Computed values

| formula | system | theory | remark | result |
|---|---|---|---|---|
| SiH3SiH2 adsorbed on Mo(321) precovered with 7.2 Cl per nm² | 1.11 nm² cell | rev-vdW-DF2 | the layer rearranges into a higher form than its reference, and a lower one may exist; an adsorbate has partly split; an adsorbed state may be short-lived | adsorbate net charge from Bader charge analysis -0.54 e; work function shift upon adsorption -0.21 eV; highest-frequency harmonic mode of the adsorbate 2107 cm^-1 |
| Ni(PF₃)₄ adsorbed on (111)-oriented, Ni/Si-terminated NiSi after prior adsorption of 3.9 CH₃ per nm² | simulation cell of 1.54 nm² in the surface plane | rev-vdW-DF2 | - | adsorbate net charge from Bader charge analysis -0.07 e; work function shift upon adsorption 0.06 eV; highest-frequency harmonic mode of the adsorbate 897 cm^-1 |
| CCHCHCO/Ir(100) adsorption system | - | rev-vdW-DF2 | - | adsorbate net charge from Bader charge analysis -0.64 e; work function change upon adsorption at one adsorbate per 1.19 nm² -0.55 eV; highest-frequency harmonic mode of the adsorbate 3100 cm^-1 |
| SiF₃ adsorbed on Si-terminated PtSi(011) (b < a < c) precovered with 10.1 Si nm⁻² | simulation cell of 1.58 nm² in the surface plane | rev-vdW-DF2 | - | adsorbate net charge from Bader charge analysis -0.32 e; work function shift upon adsorption 0.29 eV; highest-frequency harmonic mode of the adsorbate 900 cm^-1 |
| SiH on Co/Si-terminated CoSi₂(110) | - | rev-vdW-DF2 | - | adsorbate net charge from Bader charge analysis 0.11 e; work function change upon adsorption at one adsorbate per 1.21 nm² -0.14 eV; highest-frequency harmonic mode of the adsorbate 2097 cm^-1 |
| adsorbed CHOH on Ru(0001) with preadsorbed C₂H₅ at 4.9 per nm² | simulation cell of 1.02 nm² in the surface plane | rev-vdW-DF2 | the layer rearranges into a higher form than its reference, and a lower one may exist; an adsorbed state may be short-lived; the layer has a lower arrangement that the search missed; the search may have missed a lower arrangement of the layer | adsorbate net charge from Bader charge analysis -0.41 e; work function shift upon adsorption 0.25 eV; highest-frequency harmonic mode of the adsorbate 3578 cm^-1 |
| MoBr₃ adsorbed on the Si-terminated Mo₃Si(110) surface precovered with 17.7 Si atoms/nm² | simulation cell of 1.35 nm² in the surface plane | rev-vdW-DF2 | the surface itself rearranges; an adsorbed state may be short-lived; the search may have missed a lower arrangement of the layer | adsorbate net charge from Bader charge analysis -0.96 e; work function shift upon adsorption 0.60 eV; highest-frequency harmonic mode of the adsorbate 250 cm^-1 |
| CH₂C(O)CHCCCH/Rh(100) adsorption system | - | rev-vdW-DF2 | - | adsorbate net charge from Bader charge analysis -0.82 e; work function change upon adsorption at one adsorbate per 1.16 nm² -0.51 eV; highest-frequency harmonic mode of the adsorbate 3117 cm^-1 |